First-principles data

transition-state theory on rev-vdW-DF2//r2SCAN+rVV10 gives the reaction O-H* + Ta(NMe2)5 → O-Ta(NMe2)4* + HNMe2 (Ta(NMe2)5 = pentakis(dimethylamido)tantalum) at a full inhibitor layer of bis(dimethylamino)dimethylsilane (bound by SiMe2(NMe2)2 + H* → SiC4H12N* + C2H7N; 2.1 per nm²) on amorphous SiO2 with 4.1 OH per nm² (1.45 nm² cell, gas at 10 Pa) (remark: not checked against measurements; an unconfirmed saddle; one patch of a glass that a learned potential made; the slab has a lower form; with estimated vibrations) a log10 of the site-normalised net rate (s⁻¹) at 150 °C, parallel reactions not considered of -15.8, a log10 of the site-normalised net rate (s⁻¹) at 250 °C, parallel reactions not considered of -13.9 and a log10 of the site-normalised net rate (s⁻¹) at 350 °C, parallel reactions not considered of -12.6.
transition-state theory on HSE06-D3(BJ)//r2SCAN+rVV10 gives the reaction [C4H9O3P]H* + MoCl5 → [C4H9O3P]MoCl4* + HCl at a full inhibitor layer of butylphosphonic acid (bound by BuPO3H2 + OH* → PC4H10O3* + H2O; 5.6 per nm²) on Cu2O(100) surface bearing 5.6 bridging OH groups per nm², representing the native oxide of copper (1.43 nm² surface unit cell, gas-phase pressure of 10 Pa) (remark: not checked against measurements; from a constrained structure, not a true saddle; with estimated vibrations) a log10 of the reaction probability per surface collision at 400 °C of -35.8.
harmonic transition-state theory on optB88-vdW//rev-vdW-DF2 predicts that the surface step SiCl(ads) → Cl(ads) + Si(ads) on TaSi2(10-12) with Si termination (remark: the same calculation in rev-vdW-DF2 missed its lab check on barriers; DFT didn't follow the whole path) has a decadic logarithm of the forward rate coefficient in s⁻¹ at 200 °C of 4.9, a decadic logarithm of the forward rate coefficient in s⁻¹ at 300 °C of 6.2, a decadic logarithm of the forward rate coefficient in s⁻¹ at 400 °C of 7.1 and a log10 kb (s⁻¹ per site, unit coverages) at 300 °C of 5.3.
r2SCAN gives an O atom (of a hydroxyl; neighbours Ga at 1.95 Å (which has 4 O), In at 2.29 Å (6 O); H at 0.974 Å; 0.97 Å from the defect) at interstitial H (charge -1; as a hydroxyl; nearest metals Ga at 2.4 Å, In at 2.5 Å, Zn at 2.6 Å, In at 2.7 Å and Zn at 2.7 Å) in amorphous InGaZnO4 (cooled at 270 K/ps) (remark: not checked against measurements; a learned potential made the glass; it may ionize in a larger cell; metals trap two of the electrons, and in HSE06 such forms are almost never as stable as charge +1; includes a lasting rearrangement of the glass; without the cell's charged background, about 0.2 eV higher per unit of positive charge; with the core hole its sign may differ) an initial-state O 1s core-level binding energy shift relative to the O average in the defect-free film of 1.11 eV and an O 1s binding energy shift in the initial-state approximation, relative to the same atom without the defect of 1.39 eV.
r2SCAN gives a Ga atom (neighbours O at 1.89, 1.93, 1.94, 1.97 and 2.22 Å; nearest metal In at 2.99 Å; 2.28 Å from the defect) at interstitial H (charge +1; as a hydroxyl; nearest metals Ga at 2.3 Å, In at 2.5 Å, In at 2.5 Å, Ga at 2.7 Å and Ga at 2.9 Å) in amorphous In-Ga oxide (In:Ga = 1:2) (remark: not checked against measurements; a learned potential made the glass; without the cell's charged background, about 0.2 eV higher per unit of positive charge; with the core hole its sign may differ) an initial-state Ga 1s core-level binding energy shift relative to the Ga average in the defect-free film of 0.44 eV and a Ga 1s binding energy shift in the initial-state approximation, relative to the same atom without the defect of 0.58 eV.
rev-vdW-DF2 gives an adsorbate layer of SiH on NbSi2(10-12) with Si termination (surface cell area 1.53 nm²) a work function at a coverage of 5.9 per nm² of 4.62 eV, a mean net charge per adsorbate from Bader analysis, coverage 5.9 per nm² of -0.15 e, a work function at a coverage of 7.8 per nm² of 4.37 eV, a mean net charge per adsorbate from Bader analysis, coverage 7.8 per nm² of -0.12 e, a work function at a coverage of 9.8 per nm² of 4.41 eV and a mean net charge per adsorbate from Bader analysis, coverage 9.8 per nm² of -0.11 e.
rev-vdW-DF2 gives the O interstitial embedded within the layer of free-standing monolayer BiOCl (remark: a further charge may be stable) a charge state with the lowest formation energy at midgap EF of 0.00 e.
scalar-relativistic r2SCAN predicts that a pair of neutral Ni and Ru atoms in vacuum (lowest-energy electronic solution found, vs. two non-interacting atoms) (remark: not checked against measurements) has an interatomic potential energy U(r) at r = 0.7 Å of 550.4 eV, an interatomic potential energy U(r) at r = 0.8 Å of 311.9 eV, an interatomic potential energy U(r) at r = 0.9 Å of 183.8 eV, an interatomic potential energy U(r) at r = 1 Å of 110.3 eV, an interatomic potential energy U(r) at r = 1.1 Å of 66.19 eV and an interatomic potential energy U(r) at r = 1.2 Å of 39.28 eV.
scalar-relativistic r2SCAN predicts that a pair of neutral Mg and Sr atoms in vacuum (lowest-energy state found, zero impact parameter, as a function of c.m. collision energy) (remark: not checked against measurements) has a classical turning point at 1 eV of 2.727 Å, a classical turning point at 3 eV of 2.235 Å, a classical turning point at 10 eV of 1.702 Å, a classical turning point at 30 eV of 1.348 Å, a classical turning point at 100 eV of 0.993 Å and a classical turning point at 300 eV of 0.717 Å.
r2SCAN+rVV10 gives Ru(EtCp)2 adsorbed on bare monoclinic WO3(001) (non-dissociative adsorption, θ = 0.92 nm⁻²) (remark: the gap nearly closes, so it's sensitive to the cell and method) a nonlocal dispersion component of E_ads of -0.71 eV.
harmonic transition-state theory on optB88-vdW//rev-vdW-DF2 predicts that the reaction SiClF2* → SiF2* + Cl* on Ru/Si-terminated CsCl-type RuSi(110) (remark: the same calculation in rev-vdW-DF2 missed its lab check on barriers) has a decadic logarithm of the forward rate coefficient in s⁻¹ at 200 °C of 4.4, a decadic logarithm of the forward rate coefficient in s⁻¹ at 300 °C of 5.8, a decadic logarithm of the forward rate coefficient in s⁻¹ at 400 °C of 6.9 and a log10 kb (s⁻¹ per site, unit coverages) at 300 °C of 9.9.
HSE06 predicts that oxygen vacancy (V_O) close to the interface between amorphous Al2O3 and amorphous InGaZn4O7 (a-Al2O3 side, 0.4 Å from interface 2, local coordination 2 Al + 1 In) (remark: one site in one model) has a net spin polarization N↑ − N↓ in charge state +2 of 0.00 μB and a shortest Al-Al distance across the vacancy in charge state +2 of 4.57 Å.
ωB97M-V//ωB97X-D3(BJ) gives gaseous AlMe(OH) (name: hydroxo(methyl)aluminium) a contribution of aluminum 3s atomic orbitals to the molecular orbital that loses an electron on vertical ionization of 38 %, a contribution of aluminum 3p atomic orbitals to the molecular orbital that loses an electron on vertical ionization of 29 %, a contribution of carbon 2p atomic orbitals to the molecular orbital that loses an electron on vertical ionization of 12 %, a contribution of oxygen 2p atomic orbitals to the molecular orbital that loses an electron on vertical ionization of 8 %, a fraction of the vertically ionized orbital outside the occupied free-atom shells of 8 % and a root-mean-square radius of the orbital emptied on vertical ionisation of 1.8 Å.
rev-vdW-DF2//r2SCAN+rVV10 predicts that the reaction Mo(PhEt)2 → Mo(PhEt)* + PhEt* (Mo(PhEt)2 = bis(ethylbenzene)molybdenum) at a full inhibitor layer of ethanol (bound by EtOH → C2H5O* + ½ H2; 6.7 per nm²), less one molecule per cell, on pristine TiN(100) (1.78 nm² supercell) (remark: not checked against measurements) has a final-state energy with products adsorbed, relative to reactants at infinite separation of -0.24 eV.
rev-vdW-DF2 predicts that the reaction Mo(PhEt)* → Mo* + PhEt* on Mo(321) (PhEt: ethylbenzene) (remark: this method missed its lab check; the barrier may be too low, as DFT didn't follow the whole path) has a transition-state energy relative to the adsorbed reactant of 0.87 eV.
rev-vdW-DF2 gives NH2 adsorbed on Ru(0001) precovered with 9.8 CH per nm² (1.02 nm² cell) a q_Bader(ads) of -0.31 e, a work-function difference between the surface with and without the adsorbate of -0.28 eV and a largest harmonic frequency of the adsorbed species of 3404 1/cm.
r2SCAN on PBEsol geometries predicts that substitutional Ag (Al site) at the 1/2⟨110⟩ dislocation of edge character in aluminum (Fm-3m) (dislocation with b = 1/2⟨110⟩ lying along ⟨112⟩ in the (111) slip plane, defect–image distance 9.8 Å along the line) (remark: this method missed its lab check; may be wrong, to judge by measurements) has a binding energy to the dislocation (positive = attractive) of 0.04 eV.
PBEsol ΔSCF on r2SCAN+rVV10 geometries predicts that an F atom (bonded to W; F-W 1.90 Å) of intact adsorbed WF6 on bare, unpassivated (001) surface of the C54 polymorph of TiSi2 (surface coverage 0.64 nm⁻²) (remark: its lab check passed, but had no case like this; the thin slab distorts; the surface is metastable, as it has a lower form; at best metastable, as a reacted form is lower) has an EB(F 1s) (EF = 0, calibrated to one experimental line) of 683.02 eV.
DD-r2SCAN predicts that O on the N site in sinoite (disilicon dinitride oxide) (most stable configuration of each charge state) (remark: not checked against measurements) has a lowest diagonal component of the elastic dipole tensor in its principal axes, for charge state +1 and a Fermi level at the valence band edge (positive if it swells the crystal) of -7.1 eV, a P2 (principal elastic dipole components ordered P1 ≤ P2 ≤ P3, positive = expansive), q = +1, EF = E_VBM of -5.1 eV and a largest eigenvalue of the defect force-dipole tensor at charge +1, with the Fermi level at the valence band edge (positive when the defect expands the lattice) of -2.1 eV.
a collision-limit estimate on CCSD(T)//PBE0-D3(BJ) gives the gas-phase reaction Zr(NMe2)3(OSiH3) → Zr(NMe2)3 + OSiH3 (remark: not checked against measurements) a log10 of an upper bound on the high-pressure rate constant in s⁻¹ at 200 °C of -44.6, a log10 of an upper bound on the high-pressure rate constant in s⁻¹ at 300 °C of -33.5 and a log10 of an upper bound on the high-pressure rate constant in s⁻¹ at 400 °C of -25.7.
ωB97M-V//r2SCAN+rVV10 gives BCl3 on the (001) face of fluorinated monoclinic HfO2 with 7.6 bridging F/nm² (non-dissociative adsorption, θ = 0.95 nm⁻²) (remark: not checked against measurements; partly dissociated, with a bond stretched by over 18%; one of several forms of this termination; the surface is metastable, as it has a lower form) a binding energy to the surface (negative if bound) of -1.57 eV.
scalar-relativistic r2SCAN predicts that a pair of neutral Kr and Sr atoms in vacuum (in the lowest electronic state located) has an energy spacing of the two most stable electronic configurations identified at an interatomic distance of 0.35 Å of 0.55 eV, an energy spacing of the two most stable electronic configurations identified at an interatomic distance of 0.4 Å of 0.89 eV, an energy spacing of the two most stable electronic configurations identified at an interatomic distance of 0.45 Å of 0.85 eV, an energy spacing of the two most stable electronic configurations identified at an interatomic distance of 0.9 Å of 0.64 eV, an energy spacing of the two most stable electronic configurations identified at an interatomic distance of 1 Å of 0.38 eV and an energy spacing of the two most stable electronic configurations identified at an interatomic distance of 1.1 Å of 0.01 eV.
HSE06 on r2SCAN+rVV10 geometries predicts that a substrate-free ZrO2 film 2 cation layers thick, cut parallel to the (001) plane of the tetragonal P42/nmc crystal (hkl for a 3.6 × 3.6 × 5.2 Å cell, adsorbate-free, in-plane cell optimized, areas quoted as cleaved) (remark: not checked against measurements) has a surface energy (mean of both faces) of 0.59 J m⁻², a total energy relative to the bulk m-phase (P21/c) of 573.1 meV per cation, a relative energy of the parent bulk polymorph, referenced to bulk monoclinic P21/c of 95.3 meV per cation and an absolute electrostatic potential energy difference between the vacuum regions on either side of the slab of 0.00 eV.
RPBE predicts that an O vacancy near the interface of amorphous Al2O3 on amorphous InGa3Zn2O8 (6.7 Å into the amorphous InGa3Zn2O8 from interface 2, total charge 0, reaction: the O vacancy + H2 → 2 H on its cations) (remark: one path at one site in one model; not checked against measurements) has a ΔEIS vs. neutral site + H2(g) of 0.95 eV, a TS energy referenced to the separated reactants, neutral site and gas-phase H2 of 2.11 eV and a final-state energy relative to the isolated neutral site and gas-phase H2 of 1.42 eV.